Task: estimate the LDA result for Mo₃ReS₆Se₂ [#25] (remark: doubtful: a reported test of magnetic order or of stability may not show what is said of it).
Answer: electronic density of states near the Fermi level (within about 0.4 eV) 0.293 states/eV per atom

Task: estimate the revTPSS result for TiAl3 [I4/mmm].
Answer: electronic density of states near the Fermi level (within about 0.4 eV) 0.381 states/eV per atom

Q: What does r2SCAN give for Pb on the Sb site in BaRh₂Sb [#166] (1 in 8)?
A: The electronic density of states near the Fermi level (within about 0.4 eV) is 0.457 states/eV per atom.

Q: What does OFR2 give for a neutral missing C atom (site 5 of 5) in Si₈C₇Ge [#25] (64-atom cell)?
A: The electronic density of states near the Fermi level (within about 0.4 eV) is 0.090 states/eV per atom.

Q: What does HSE06 give for a neutral missing Rh atom in RhNi [#141] (36-atom cell)?
A: The electronic density of states near the Fermi level (within about 0.4 eV) is 0.887 states/eV per atom.

Task: estimate the HSE06 result for AuIn₂Sn₂Sb [#166] (remark: doubtful).
Answer: electronic density of states near the Fermi level (within about 0.4 eV) 0.442 states/eV per atom

Task: estimate the BEEF-vdW result for CaLa2Bi9 [P4/mmm].
Answer: electronic density of states near the Fermi level (within about 0.4 eV) 0.578 states/eV per atom

Task: estimate the PBEsol result for SrCuGe [#129].
Answer: electronic density of states near the Fermi level (within about 0.4 eV) 0.507 states/eV per atom